Computed values

ZnO:Mo (P6₃mc) with [Mo] = 8.8×10²⁰ cm⁻³ (2.08% of Zn sites), periodically doped with neutral impurities, r2SCAN cell parameters from before doping, excluding SOC
functional: TASK on r2SCAN geometries
remark: not checked against measurements
calculated mean energy of the majority-spin Mo d level in the gap (above the valence band edge): 1.17 eV
calculated bottom of the majority-spin Mo d level in the gap (above the valence band edge): 1.17 eV
calculated top of the majority-spin Mo d level in the gap (above the valence band edge): 1.17 eV
filling of the majority-spin Mo d level in the gap: 100 %
share on Mo of the majority-spin Mo d level in the gap: 70 %